DFT results

rev-vdW-DF2 predicts that subsurface interstitial B under the Mo(100) surface (1.3 B atoms/nm², most stable site 2.15 to 4.3 Å deep) has a lowest of three vibrational eigenfrequencies with only the B atom free to move of 562 1/cm, a middle of three vibrational eigenfrequencies with only the B atom free to move of 564 1/cm and a B local vibrational mode (LVM) frequency, highest of three, host frozen of 906 1/cm. rev-vdW-DF2 gives subsurface interstitial B under the Al/Ru-terminated RuAl(110) surface (1.3 B atoms/nm², most stable site up to 2.15 Å deep) a lowest of three vibrational eigenfrequencies with only the B atom free to move of 537 1/cm, a middle of three vibrational eigenfrequencies with only the B atom free to move of 554 1/cm and a B local vibrational mode (LVM) frequency, highest of three, host frozen of 672 1/cm.